{"formula": "C12H12DyNaO12", "sg": "No. 20", "xc": "r²SCAN+rVV10", "hole density of states mass [m_e]": 5.5, "effective density of valence states at 300 K [per cm³]": 3.3e+20, "distance to the next valence band [eV]": 0.27}
{"formula": "HfSeS", "sg": "No. 11", "xc": "r²SCAN+rVV10", "hole density of states mass [m_e]": 1.5, "effective density of valence states at 300 K [per cm³]": 4.5e+19, "distance to the next valence band [eV]": 0.00}
{"formula": "K(O2)F2", "sg": "No. 12", "xc": "r²SCAN+rVV10", "hole density of states mass [m_e]": 18, "effective density of valence states at 300 K [per cm³]": 1.9e+21, "distance to the next valence band of its spin [eV]": 0.03}
{"formula": "AgNb2F12", "sg": "No. 2", "xc": "r²SCAN+rVV10", "hole density of states mass [m_e]": 15, "effective density of valence states at 300 K [per cm³]": 1.4e+21, "distance to the next valence band of its spin [eV]": 0.84, "distance to the valence top of the other spin [eV]": 0.13}
{"formula": "ZrSe2S", "sg": "P21/m", "xc": "r²SCAN+rVV10", "hole density of states mass [m_e]": 1.2, "effective density of valence states at 300 K [per cm³]": 3.5e+19, "distance to the next valence band [eV]": 0.17}
{"formula": "SmTeI", "sg": "No. 59", "xc": "r²SCAN+rVV10", "hole density of states mass [m_e]": 1.2, "effective density of valence states at 300 K [per cm³]": 3.4e+19, "distance to the next valence band [eV]": 0.04}
{"formula": "InGaS3", "sg": "No. 12", "xc": "r²SCAN+rVV10", "hole density of states mass [m_e]": 4.7, "effective density of valence states at 300 K [per cm³]": 2.6e+20, "distance to the next valence band [eV]": 0.20}
{"formula": "NaBC6H3F5", "sg": "No. 4", "xc": "r²SCAN+rVV10", "hole density of states mass [m_e]": 6.4, "effective density of valence states at 300 K [per cm³]": 4e+20, "distance to the next valence band [eV]": 0.00}